DFT results

PET-MAD-S 1.6 (machine-learned potential) run on SrCu₄P₂ (R3̄m, No. 166) finished: E_f = -0.46 eV per atom
HSE06 hybrid DFT run on BaCuSi (P6̄m2, No. 187) finished: N(E) within ~0.2 eV of EF = 0.431 states/eV per atom, Fermi-surface average of vF = 5.976 10⁵ m/s
DFT (PBEsol) run on ordered Ta₀.₅Nb₀.₅As₀.₅Sb₀.₅ (Imm2, No. 44) finished: cell volume per atom = 18.9 Å³/atom
DSH+SOC run on Ba₂AuO₂Cl (R3̄m, No. 166) finished: calculated band-gap energy = 5.00 eV